crystal & space group & system & method & remark & result \\
\hline
Ag₅Pd₃ & I4/mmm, tetragonal & - & GGA-PBE & - & ρ 10.63 g/cc; ⟨dNN⟩ 2.862 Å; lattice constant a 5.789 Å; c 8.004 Å; avg. NN distance at the Ag site (12 neighbors) 2.873 Å \\
TlInS₃ & R3m, rhombohedral & on the lattice of TlInSe3 & PBE+D3(BJ) & doubtful: the gap is so narrow that the bands may be crossed or inverted & computed energy gap 0.12 eV \\